First-principles data

| Compound | Space group | System | Method | Remark | Result |
|---|---|---|---|---|---|
| Ca$_{3}$(BO$_{3}$)P | P6$_{3}$/mmc | - | DFT (r2SCAN) | - | electronic permittivity 4.56; ionic permittivity 8.75; refractive index 2.14; birefringence 0.118; reflectance below the gap 0.131; electronic polarisability 17.0 Å³ per formula unit |
| Cu$_{2}$HgSiSe$_{3}$S | Cm | CB electrons | r²SCAN with spin–orbit coupling | The undoped crystal's own electrons and holes change the coefficient by 10 μV/K or more up to 10¹⁸ per cm³ at 600 K and up to 10¹⁹ at 900 K, and the second set's often at heavier doping and lower temperature too. Those values hang on the gap, and on giving electrons and holes the same relaxation time. r2SCAN usually makes a gap too narrow. HSE06 gives these bands a gap of 1.05 eV | Seebeck coefficient at 300 K (doping 1e+18 per cm³) -212 μV/K; Seebeck coefficient at 300 K (doping 1e+19 per cm³) -77 μV/K; Seebeck coefficient at 300 K (doping 1e+20 per cm³) -53 μV/K |
| Y(SeO3)F | P21/c | - | DFT (r2SCAN) | - | energy of formation -2.6 eV/atom |
| AgGaSnS$_{4}$ | I$\bar{4}$ | - | r²SCAN+rVV10 | - | rms displacement along one axis at 0 K (Ag) 0.053 Å; rms displacement along one axis at 0 K (Ga) 0.047 Å; rms displacement along one axis at 0 K (Sn) 0.040 Å; rms displacement along one axis at 0 K (S) 0.055 Å |